Computed values

| Crystal | Space group | Case | Method | Remark | Result |
|---|---|---|---|---|---|
| ruthenium monoaluminide (RuAl) | No. 221 | Ti replacing Ru (Ti_Ru), chemical potentials bounded by the elemental phases or spontaneous vacancy formation, competing compounds not considered | DFT (r2SCAN) | not checked against measurements | solution energy of Ti under Ru-rich conditions, relative to bulk Ti -0.04 eV; solution energy of Ti under Al-rich conditions, relative to bulk Ti -1.46 eV |
| isolated Rh adatom at an Al-alloyed B-type step edge on Rh(111) (Al in alternate edge sites) | - | - | transition-state theory on r2SCAN+rVV10 with PBEsol's prefactor | this method missed its lab check on barriers; the adatom is metastable, as it's lower once it enters or rearranges the surface; the slab's magnetism may be an artefact; the added element's arrangement is assumed; the prefactor is assumed, and may be tenfold off | exchange rate per path for step descent at 25 °C 1.5e+10 s⁻¹; exchange rate per path for step descent at 100 °C 4.1e+10 s⁻¹ |